Within r²SCAN+rVV10, monoclinic C4H10ClNO2 (P2_1/c) is found to have a quadrupole coupling size (Cl) of 5.10 MHz and a highest NQR line (Cl) of 2.72 MHz.